Computed values

When PtAlSi (platinum aluminum silicide) (P4/nmm) (constrained to the PtGaSi lattice) is calculated with hybrid DFT (HSE06), the calculated E_gap is 0.00 eV.

When BaCu2GeS3Se (P1) is calculated with vdW-DF-cx, the CBM effective mass is 0.48 m₀.

We ran HISS on RbKLiP (rubidium potassium lithium phosphide) (P63mc) (remark: doubtful: it relaxed to a cell whose proportions differ from the given one's by over 8%) and found that its calculated E_gap is 1.17 eV.

When LuScAs2O8 (I-4) is calculated with hybrid DFT (HSE06), the calculated E_gap is 5.84 eV.